[r2SCAN] NbPd3 [P6_3/mmc, #194], (10-10) surface plane: surface energy = 1.8 J/m2
[PBEsol] CCoGa2W3 [Fd-3m, #227]: bulk modulus = 281 GPa
[r2SCAN] KNi2P3Te2Zr4 [R-3m, #166]: magnetic moment = 0.0 μB/atom
[r2SCAN] Li5O30V12 [P2/m, #10]: bulk modulus = 99 GPa